- fluorite-type lanthanum dihydride (space group Fm-3m, cubic), temperature: 300: Boltzmann equation in PET-MAD, on a structure that the potential relaxed and DFT didn't (remark: without scattering by electrons; metallic, and in good metals electrons carry most of the heat; the lattice part leaves out scattering by electrons, so may be too high) lattice thermal conductivity along b at 300 K by the Boltzmann equation in a learned potential 14.53 W/(m K), lattice thermal conductivity along c at 300 K by the Boltzmann equation in a learned potential 14.53 W/(m K)